Calculated properties

According to r²SCAN, SrIrZnGa2 [P4/mmm] has a quadrupole coupling size (Ir) of 16.3 MHz and a highest NQR line (Ir) of 8.17 MHz.
At the r²SCAN level, lanthanum gold zinc germanide (LaAuZnGe2) [#119] shows a quadrupole coupling size (Au) of 121 MHz and a highest NQR line (Au) of 60.7 MHz.
According to r2SCAN+rVV10, strontium mercury aluminum bromide (SrHgAl2Br8) [#148] has a quadrupole coupling size (Hg) of 9.61 MHz and a highest NQR line (Hg) of 4.80 MHz.
At the r²SCAN level, the Ca-Au-Zn compound Ca2Au3Zn6 [#189] shows a quadrupole coupling size (Au) of 270 MHz and a highest NQR line (Au) of 146 MHz.
At the r²SCAN level, the Cr-Ir-Al compound CrIr2Al8 [#71] shows a quadrupole coupling size (Ir) of 318 MHz and a highest NQR line (Ir) of 171 MHz.
According to r²SCAN, LaAuAl6 [P4/mmm] has a quadrupole coupling size (Au) of 153 MHz and a highest NQR line (Au) of 76.4 MHz.
At the r²SCAN level, zirconium gold germanide (ZrAuGe2) [#129] shows a quadrupole coupling size (Au) of 84.1 MHz and a highest NQR line (Au) of 42.1 MHz.
At the r²SCAN level, the La-Ni-Ir compound LaNi3Ir2 [#65] shows a quadrupole coupling size (Ir) of 450 MHz and a highest NQR line (Ir) of 232 MHz.
At the r²SCAN level, the Sc-Ir-Zn-Ga compound ScIr4ZnGa2 [#123] shows a quadrupole coupling size (Ir) of 65.7 MHz and a highest NQR line (Ir) of 33.1 MHz.
According to r²SCAN, barium iridium phosphide (BaIr2P2) [#139] has a quadrupole coupling size (Ir) of 60.7 MHz and a highest NQR line (Ir) of 30.4 MHz.
According to r²SCAN, the Ca-La-Mg compound CaLa2Mg5 [#139] has a quadrupole coupling size (La) of 45.4 MHz and a highest NQR line (La) of 9.74 MHz.
At the r²SCAN level, YRhIrGe2 [P4/nmm] shows a quadrupole coupling size (Ir) of 151 MHz and a highest NQR line (Ir) of 75.4 MHz.
According to r²SCAN, gadolinium iridium boride (GdIr3B2) [#191] has a quadrupole coupling size (Ir) of 114 MHz, a highest NQR line (Ir) of 57.3 MHz, a field gradient Vzz (B) of 0.12 ×10²¹ V/m², a quadrupole coupling size (B) of 0.118 MHz and a highest NQR line (B) of 0.059 MHz.
According to r²SCAN, Ba6Os2ON6 [#148] has a quadrupole coupling size (Os) of 786 MHz and a highest NQR line (Os) of 394 MHz.
At the r²SCAN level, the Sr-Ir-Pt-Ga compound Sr2IrPt3Ga4 [#115] shows a quadrupole coupling size (Ir) of 282 MHz and a highest NQR line (Ir) of 141 MHz.
According to r²SCAN, Y4CoIr [C2/c] has a quadrupole coupling size (Ir) of 282 MHz and a highest NQR line (Ir) of 144 MHz.
According to r²SCAN, the Ba-Ir-Al compound BaIr2Al5 [#71] has a quadrupole coupling size (Ir) of 130 MHz and a highest NQR line (Ir) of 65.3 MHz.
At the r²SCAN level, the Ni-Rh-Ir compound NiRh6Ir2 [#2] shows a quadrupole coupling size (Ir) of 54.4 MHz and a highest NQR line (Ir) of 28.1 MHz.
At the r2SCAN+rVV10 level, Cs2NbAt2Br4 [#139] shows a quadrupole coupling size (Nb) of 85.5 MHz, a highest NQR line (Nb) of 14.1 MHz, a field gradient Vzz (At) of 64.7 ×10²¹ V/m², a field gradient's asymmetry (At) of 0.39, a field gradient Vzz (Br) of 15.9 ×10²¹ V/m² and a field gradient's asymmetry (Br) of 0.31.
According to r²SCAN, gadolinium gold selenide (GdAuSe2) [#113] has a quadrupole coupling size (Au) of 136 MHz and a highest NQR line (Au) of 67.8 MHz.
At the r²SCAN level, magnesium gold germanide (Mg2AuGe) [#123] shows a quadrupole coupling size (Au) of 112 MHz and a highest NQR line (Au) of 56.2 MHz.
According to r²SCAN, the Ti-Mo-Ir compound Ti3Mo2Ir [#65] has a quadrupole coupling size (Ir) of 382 MHz and a highest NQR line (Ir) of 192 MHz.
At the r²SCAN level, the Ba-Au-Ga compound Ba8Au2Ga [#8] shows a quadrupole coupling size (Ga) of 11.0 MHz and a highest NQR line (Ga) of 5.69 MHz.
At the r²SCAN level, MgIr2Al [P4/mmm] shows a quadrupole coupling size (Ir) of 46.2 MHz and a highest NQR line (Ir) of 23.1 MHz.